## NGO [Pm-3m]
GGA-PBE results
lattice constant a: 3.878 Å
density: 7.457 g/cm³
mean distance to the nearest neighbour: 2.100 Å
experimental value: NdGaO3 (perovskite, Pnma): density = 7.561 g/cm³ (from unit-cell volume)

## tin(IV) sulfide, two-dimensional crystal, under an in-plane biaxial strain of +3%
PBE+D3(BJ) results
remark: without LO-TO splitting
highest zone-center phonon frequency: 332 cm-1